Simulation summary

| crystal | symmetry | theory | result |
|---|---|---|---|
| La8GaBi5 intermetallic | I-4 | r²SCAN+rVV10 | magnitude of the La spin magnetic moment with spin-orbit coupling 0.19 Bohr magnetons; net spin moment with SOC 3.57 μB per formula unit |
| PuOF2 | C2/c | r²SCAN | magnitude of the Pu spin magnetic moment with spin-orbit coupling 3.41 Bohr magnetons; net spin moment with SOC 3.85 μB per formula unit |
| barium plutonium americium oxide Ba2PuAmO6 | Fm-3m | r²SCAN | magnitude of the Pu spin magnetic moment with spin-orbit coupling 3.37 Bohr magnetons; magnitude of the Am spin magnetic moment with spin-orbit coupling 4.36 Bohr magnetons |
| CoSeI | Pmmn | r²SCAN+rVV10 | magnitude of the Co spin magnetic moment with spin-orbit coupling 0.22 Bohr magnetons; net spin moment with SOC 0.08 μB per formula unit |
| Ra2EuBiO6 | R-3 | r²SCAN | magnitude of the Eu spin magnetic moment with spin-orbit coupling 5.88 Bohr magnetons |
| Cs2NpBr4F2 | C2/m | r²SCAN+U | magnitude of the Np spin magnetic moment with spin-orbit coupling 2.40 Bohr magnetons; net spin moment with SOC 2.87 μB per formula unit |
| Mg2CoPt9 intermetallic | P4/mmm | r²SCAN | magnitude of the Co spin magnetic moment with spin-orbit coupling 2.32 Bohr magnetons |
| ScHf2Co3 intermetallic | P-3m1 | r²SCAN | magnitude of the Sc spin magnetic moment with spin-orbit coupling 0.25 Bohr magnetons; magnitude of the Hf spin magnetic moment with spin-orbit coupling 0.23 Bohr magnetons; magnitude of the Co spin magnetic moment with spin-orbit coupling 1.29 Bohr magnetons; net spin moment with SOC 2.07 μB per formula unit |
| sodium bismuth tin chloride Na2BiSnCl8 | P2/m | r²SCAN+rVV10 | magnitude of the Sn spin magnetic moment with spin-orbit coupling 0.23 Bohr magnetons |
| WFe2Ni intermetallic | P4/mmm | r²SCAN | magnitude of the W spin magnetic moment with spin-orbit coupling 0.62 Bohr magnetons; magnitude of the Fe spin magnetic moment with spin-orbit coupling 1.74 Bohr magnetons; magnitude of the Ni spin magnetic moment with spin-orbit coupling 0.39 Bohr magnetons; net spin moment with SOC 2.07 μB per formula unit |
| VPd2Au5 intermetallic | Pbam | r²SCAN | magnitude of the V spin magnetic moment with spin-orbit coupling 2.26 Bohr magnetons |
| potassium cobalt uranium selenide KCoUSe3 | Cmcm | r²SCAN+rVV10 | magnitude of the Co spin magnetic moment with spin-orbit coupling 1.88 Bohr magnetons; magnitude of the U spin magnetic moment with spin-orbit coupling 1.88 Bohr magnetons |
| MnInZrTe3 | Cmcm | r²SCAN+rVV10 | magnitude of the Mn spin magnetic moment with spin-orbit coupling 4.03 Bohr magnetons; magnitude of the Zr spin magnetic moment with spin-orbit coupling 0.34 Bohr magnetons |
| iron gold oxide FeAu3O6 | C2/m | r²SCAN+U | magnitude of the Fe spin magnetic moment with spin-orbit coupling 3.95 Bohr magnetons |
| thallium neptunium fluoride TlNp2F8 | C2/m | r²SCAN+U | magnitude of the Np spin magnetic moment with spin-orbit coupling 2.94 Bohr magnetons |
| Ce2Th3O9 | I-4m2 | r²SCAN+U | magnitude of the Ce spin magnetic moment with spin-orbit coupling 0.87 Bohr magnetons; net spin moment with SOC 1.98 μB per formula unit |
| manganese indium protactinium oxide MnInPaO6 | P312 | r²SCAN+U | magnitude of the Mn spin magnetic moment with spin-orbit coupling 2.66 Bohr magnetons |
| NiSb3(PO4)6 | R3 | r²SCAN+U | magnitude of the Ni spin magnetic moment with spin-orbit coupling 2.18 Bohr magnetons; net spin moment with SOC 2.99 μB per formula unit |
| FeSn2 | C2/m | r²SCAN | magnitude of the Fe spin magnetic moment with spin-orbit coupling 2.50 Bohr magnetons; net spin moment with SOC 2.26 μB per formula unit |
| potassium thallium cobalt chloride KTlCoCl4 | P21/m | r²SCAN+U+rVV10 | magnitude of the Co spin magnetic moment with spin-orbit coupling 2.56 Bohr magnetons |
| radium cerium silver sulfide Ra2CeAg5S6 | C2/m | r²SCAN | magnitude of the Ce spin magnetic moment with spin-orbit coupling 1.00 Bohr magnetons |
| LiNpCl6 | C2/m | r²SCAN+rVV10 | magnitude of the Np spin magnetic moment with spin-orbit coupling 1.98 Bohr magnetons |
| potassium thallium neptunium selenide K4TlNp3Se8 | R-3m | r²SCAN+rVV10 | magnitude of the Np spin magnetic moment with spin-orbit coupling 3.21 Bohr magnetons |
| CeTh3Bi4 intermetallic | Cmmm | r²SCAN+rVV10 | magnitude of the Ce spin magnetic moment with spin-orbit coupling 1.06 Bohr magnetons; net spin moment with SOC 1.19 μB per formula unit |
| potassium plutonium vanadium sulfide K3Pu3VS8 | R-3m | r²SCAN+rVV10 | magnitude of the Pu spin magnetic moment with spin-orbit coupling 4.31 Bohr magnetons; magnitude of the V spin magnetic moment with spin-orbit coupling 1.86 Bohr magnetons; net spin moment with SOC 15.56 μB per formula unit |
| CoIr2Al3 intermetallic | P4/mmm | r²SCAN | magnitude of the Co spin magnetic moment with spin-orbit coupling 0.71 Bohr magnetons |
| potassium cerium actinium sulfide K4CeAc3S8 | R-3m | r²SCAN+rVV10 | magnitude of the Ce spin magnetic moment with spin-orbit coupling 0.99 Bohr magnetons; net spin moment with SOC 0.99 μB per formula unit |
| rubidium iron uranium sulfide RbFeUS3 | Cmcm | r²SCAN | magnitude of the Fe spin magnetic moment with spin-orbit coupling 2.91 Bohr magnetons; magnitude of the U spin magnetic moment with spin-orbit coupling 1.90 Bohr magnetons; net spin moment with SOC 1.10 μB per formula unit |
| yttrium copper platinum oxide YCu3Pt4O12 | Im-3 | r²SCAN+U | magnitude of the Cu spin magnetic moment with spin-orbit coupling 0.58 Bohr magnetons; net spin moment with SOC 2.26 μB per formula unit |
| CrAu5 intermetallic | Cmmm | r²SCAN | magnitude of the Cr spin magnetic moment with spin-orbit coupling 3.80 Bohr magnetons |
| YbCrO3 | Pnma | r²SCAN+U | magnitude of the Yb spin magnetic moment with spin-orbit coupling 0.81 Bohr magnetons; magnitude of the Cr spin magnetic moment with spin-orbit coupling 2.33 Bohr magnetons |
| strontium neptunium oxide Sr2NpO5 | C2/c | r²SCAN | magnitude of the Np spin magnetic moment with spin-orbit coupling 0.88 Bohr magnetons |